When B adatom on Ni/Si-terminated NiSi(111) is calculated with rev-vdW-DF2, the d(B_ads–Si_surf), shortest is 2.02 Å and the d(B_ads–Ni_surf), shortest is 2.09 Å.
When an S atom (bonded to 4 Mo of the surface) of reacted SF6 (split into S (on Mo) and 6 × F (on Mo)) on clean Mo(110) (0.89 nm⁻² coverage) is calculated with r2SCAN ΔSCF on r2SCAN+rVV10 geometries (remark: not checked against measurements; other products may be lower), the S 2p3/2 BE shift from S with 6 bonded F neighbors in SF6 vapor (WF of the adsorbate-free surface added) is -13.93 eV, the initial-state component of the S 2p3/2 XPS chemical shift with respect to S coordinated by 6 F in gaseous SF6, after addition of the adsorbate-free substrate's work function is -9.67 eV and the screening contribution to the S 2p3/2 binding energy shift with respect to S bound to 6 F in gaseous SF6, with the work function of the adsorbate-free surface added is -4.26 eV.
When Se on O's site in InGaZnO4 in P2/m (with its cations ordered, on the O site with 2 Ga + 2 Zn neighbours at a mean 2.03 Å, net spin 1 μB at charge +3 and 0 μB at charge +2, in a metastable form at charge +3) is calculated with DD-r2SCAN (remark: one charge is never the lowest (negative U); such values missed their lab check), the relaxation energy in charge state +3, from the equilibrium geometry of charge state +2 is 0.90 eV, the Huang–Rhys factor in charge state +3, starting from the geometry of charge state +2 is 41, the effective vibrational quantum ħΩ at charge +3 along the generalized coordinate Q between charge states +3 and +2 is 17 meV, the relaxation energy in charge state +2, from the equilibrium geometry of charge state +3 is 1.37 eV, the Huang–Rhys factor in charge state +2, starting from the geometry of charge state +3 is 61 and the effective vibrational quantum ħΩ at charge +2 along the generalized coordinate Q between charge states +3 and +2 is 19 meV.
We ran DD-PBE0 on HSE06 geometries on the point defect Y_Hf in baddeleyite-type HfO2 (charge 0, spin 1/2, about C1 symmetry, nucleus: O with 2 Hf at 1.99 to 2.10 Å and 1 Y at 2.16 Å, 2.9 Å from the atom with the most spin) (remark: a lower, rearranged state exists) and found that its isotropic hyperfine parameter a for ¹⁷O is -4.86 MHz, its uniaxial hyperfine constant b of the oxygen-17 nucleus (A∥ = a + 2b) is -4.83 MHz, its ¹⁷O quadrupole coupling constant is -0.99 MHz and its net unpaired spin inside the atomic Voronoi polyhedron is 0.026 electrons.
When Al(N(CH3)2)Cl2 adsorbed on Al-terminated θ-CuAl2(001) is calculated with optB88-vdW//rev-vdW-DF2 (remark: the same calculation in rev-vdW-DF2 missed its lab check), the Ead (negative = bound) is -2.37 eV and the reaction energy of formation from solid aluminum and the gases CH4, NH3, HCl and H2 is -3.21 eV.
When the gas-phase dissociation GeMe3(OCH2CF3) → GeMe2(OCH2CF3) + CH3 is calculated with ωB97M-V//ωB97X-D3(BJ) (remark: not checked against measurements), the dissociation energy at 0 K is 3.44 eV.
When the gas-phase dissociative electron attachment e⁻ + SiH3CH2SiH2Me → SiH3CHSiH2CH3 + H⁻ (parent molecule: 1,3-disilabutane) is calculated with ωB97M-V//ωB97X-D3(BJ) (remark: not checked against measurements), the minimum energy thermochemically required for the reaction at 0 K is 3.44 eV.
We ran optB88-vdW//r2SCAN+rVV10 on the reaction CHO2* → CHO* + O* at a full inhibitor layer of HCOOH (bound by HCOOH → CHO2* + ½ H2; 7.4 per nm²) on clean W(110) (supercell area of 1.48 nm²) (remark: r2SCAN+rVV10 missed its lab check on layers' densities and losses; the products may lie far above their lowest places) and found that its reaction energy ΔE, products in the adsorbed state is 1.60 eV.
We ran ωB97M-V//ωB97X-D3(BJ) on the gas-phase dissociation HfCpH2 → HfCpH + H (remark: not checked against measurements; a ground state's spin is unsure; spin-contaminated; a structure keeps a stray imaginary mode) and found that its dissociation energy at 0 K is 3.11 eV.
We ran ωB97M-V//ωB97X-D3(BJ) on the gas-phase dissociation BH2(NHMe)⁺ → BH2 + NHMe⁺ (rearranged) (remark: not checked against measurements) and found that its ΔE_diss(0 K) is 2.12 eV.
When one CO2 molecule in BPSG with an atomic ratio B:P:Si = 3:2:14 (modeled as Si28B6P4O75) (bottleneck ring of one model cell (5 Si, 3 B, 1 P, 9 O), center-to-nearest-atom distance 1.69 Å in the undisturbed glass, minimum contact distance 2.37 Å (C···O)) is calculated with r2SCAN on r2SCAN+rVV10 geometries (remark: not checked against measurements; the glass is a bond-switching model), the activation energy of permeability (peak of the lowest-barrier path across the glass, gas-phase reference) is 1.61 eV and the diffusion barrier (highest point on the lowest-barrier path through the glass, relative to the lowest-energy site) is 1.75 eV.
When CH3C(CH3)CH3* → CH3C(CH2)CH3* + H* on N/Ti-terminated TiN(100) is calculated with harmonic transition-state theory on r2SCAN+rVV10//rev-vdW-DF2 (remark: the same calculation in rev-vdW-DF2 missed its lab check on barriers; a much lower path may exist), the log10 of the rate constant of the forward reaction in s⁻¹ at 200 °C is -0.9, the log10 of the rate constant of the forward reaction in s⁻¹ at 300 °C is 1.8, the log10 of the rate constant of the forward reaction in s⁻¹ at 400 °C is 3.7 and the log10(k_rev/s⁻¹) at 300 °C, per site at unit coverages is 5.3.